Computed values

| formula | space group | method | result |
|---|---|---|---|
| Li4Ni3Mn(PO4)4 | Pm | r2SCAN+U shifted to the HSE06 gap | n(0) 1.70; high-frequency dielectric constant 2.90; refractive index n (λ = 589 nm) 1.72; zero-frequency electronic birefringence Δn(0) 0.017; Δn(589 nm) 0.017; Abbe number 57 |
| Cs2ZnOs(CN)6 | Fm-3m | r2SCAN shifted to the HSE06 gap | n(0) 1.81; high-frequency dielectric constant 3.27; refractive index n (λ = 589 nm) 1.85; Abbe number 30; photon energy at which the direct absorption coefficient reaches 1 μm⁻¹ 5.73 eV; calculated absorption edge offset above Eg 0.29 eV |